Computed values

At the PBEsol+DMFT level, GaIrRuCr (space group R3m) (+2% uniaxial strain along [1-100], other dimensions held) shows a largest persistent d-electron local moment in the paramagnet of 2.520 Bohr magnetons and a largest instantaneous d-shell moment m_inst of 2.932 Bohr magnetons.
According to r2SCAN meta-GGA, La2CaO4 (space group Fd-3m) has an average volume per atom of 18.6 Å³ per atom.
According to PBEsol+D3(BJ), ordered Ga0.875Al0.125Se0.625S0.375 (space group P3m1) (at 1 GPa) has a computed lowest direct band-gap energy E_dir of 1.201 eV.
At the r2SCAN meta-GGA level, Cd4SnSe5 (space group I4/mmm) (-0.75% uniaxial strain along [110]) shows a DOS within ~0.2 eV of EF of 0.123 states/eV per atom, an energy difference ΔE with respect to the unstrained lattice of 0.409 meV per atom and a uniaxial stress σ (positive in tension) of -0.667 GPa.